formula	symmetry	theory	remark	Debye characteristic temperature from elastic data [K]
Mg$_2$Ge$_2$P$_3$Sb	C2	r2SCAN	-	339.0
LaWN$_2$	C2/m	PBEsol	doubtful: it relaxed to a cell whose proportions differ from the given one's by over 8%	482.0
Y$_6$C$_2$N	C2/m	PBEsol	-	304.2
MgCd$_3$TeSe$_3$	R3m	HSE06	-	191.3